MgTaVO6 in Amm2, No. 38 by DFT-PBEsol -> formation energy -2.59 eV/atom
zinc silicon nitride (ZnSiN2) in R3m, No. 160 by HSE06@PBE -> calculated widest gap near the Fermi level 2.209 eV, calculated gap between filled and empty levels 2.209 eV